When tin(IV) oxide (space group Pbcn, orthorhombic) is calculated with r2SCAN, the specific heat at 300 K is 0.370 J/(g K).